Calculated properties

formula; symmetry; theory; energy of the cheapest swap of two unlike atoms [eV]
tetragonal FeCo4Al3; P4/mmm; r²SCAN; 0.15